formula, symmetry, theory, remark, me* [mₑ]
TlMgScI2Br4, "C2, No. 5", DFT-r2SCAN, doubtful, 2.18
BeHgS2, "P-4m2, No. 115", DFT-r2SCAN, -, 0.19
GeBi2Se4, R-3m, LDA (VWN), -, 0.15
Rb3La3S3Te2Se, Cm, DFT-HSE06, doubtful, 0.59
SnGe5N8, F-43m, DFT-PBEsol, -, 0.17
Zn3MoN4, "I-42m, No. 121", HISS, doubtful, 0.67
Li6PO5F, "F-43m, No. 216", r2SCAN+D4, -, 0.65
BaCaAg2P2, P-3m1, HLE17, doubtful, 0.46
AgZnCl3, "Cmc21, No. 36", DFT (LDA), -, 0.31
MgIn2S2Te2, "C2, No. 5", mBJ, -, 0.30
RbAgSe, "P4/nmm, No. 129", DFT-r2SCAN, -, 0.18
MgSiPAs, "I212121, No. 24", DFT-r2SCAN, -, 0.35
Cs2AuAs, "Cmcm, No. 63", TASK, -, 0.43
Rb3AlGa2Bi3H3, "R3, No. 146", DFT-HSE06, -, 0.04
Cs2Rb3LiF6, "C2, No. 5", DFT-PBEsol, -, 0.54
Cd3Zn2Se4Te, "Imm2, No. 44", DFT-r2SCAN, -, 0.10
LuHTeSe, "Pm, No. 6", rVV10, -, 0.63
Na2AlGaTe4, "I-42m, No. 121", r2SCAN-L, -, 0.29
InSnI3, "C2/m, No. 12", DFT-PBEsol, -, 0.31
CaAgPO4, "I-4, No. 82", vdW-DF-cx, -, 0.55
BaCa2SrTaNbO9, P3m1, DFT-PBEsol, -, 0.77
ZnInGaTe4, "I-4, No. 82", SOGGA, -, 0.39
ScCu2AlO4, P-3m1, DFT-PBEsol, -, 0.60
BaSr3C8, "C2, No. 5", optB88-vdW, -, 0.55
NaICl2, "P63/mmc, No. 194", DFT-r2SCAN, -, 0.61
BaSrBiTaO6, "Cm, No. 8", HLE17, -, 0.77
KCuO, "Cmcm, No. 63", DFT-HSE06, doubtful, 1.16
Al7N2P5, "R3m, No. 160", DFT-r2SCAN, -, 0.27
KLuPo2, "P63/mmc, No. 194", DFT-r2SCAN, -, 0.46
MgSnP2O8, "C2/m, No. 12", DFT-r2SCAN, -, 0.56
Rb2NaRhI5Br, "Cm, No. 8", DFT-r2SCAN, doubtful, 0.92
In2Al3P4Sb, "R3m, No. 160", mBEEF, -, 0.16